First-principles data

## Cd2Sn2Sb3As [C2]
r2SCAN+rVV10 results
compression modulus: 48 GPa

## ZrSnO₃ [R3m]
r²SCAN results
compression modulus: 118 GPa

## Ga₂GeSe [I4̄2d]
r2SCAN+rVV10 results
compression modulus: 62 GPa

## La₂Sc₂O [P4/mmm]
r²SCAN results
compression modulus: 61 GPa

## Ce₂ZnSb₄ [P4̄m2]
r²SCAN results
compression modulus: 58 GPa

## Mg6TiO8 [Fm-3m]
r²SCAN results
compression modulus: 148 GPa

## lead borophosphate [P3₁21]
r²SCAN results
compression modulus: 102 GPa

## Sc2Zr2Co2In5 [Pbam]
r²SCAN results
compression modulus: 88 GPa